First-principles data

* molybdic anhydride, freestanding sheet, ε_biax = -1% in plane: r2SCAN EA 6.80 eV
* Mo₃Zr₃C₂N₄ in P3̄m1: PBEsol formation enthalpy -0.50 eV/atom
* TaSi₃C₄ in Pm, at a pressure of 3 GPa: GFN1-xTB (tight binding) volume 11.9 A^3/atom
* Ni₆BC₂ in P6̄2m: PBEsol volume 8.5 A^3/atom
* thiospinel Ni₂CoS₄, under biaxial strain of -1% in the (100) plane: LDA DOS within ~0.4 eV of EF 0.559 states/eV per atom, strain-induced change in total energy 1.925 meV per atom, average in-plane stress (tensile positive) -2.381 GPa
* nickel monoaluminide in R3̄m: MACE-MPA-0 (machine-learned potential) formation enthalpy -0.41 eV/atom; vs expt.: NiAl (Pm-3m): formation enthalpy = -118.4 kJ/mol
* SnPbSSe in P4/mmm, +2% axial strain along [110] at fixed cross-section: LDA lowest optical phonon frequency at Γ (imaginary shown as negative) -98.39 cm^-1
* MoSeTe in P3m1, applied [112̄0]–[0001] shear of +3%: rev-vdW-DF2 strain-induced change in total energy 1.140 meV per atom, τ_shear 0.491 GPa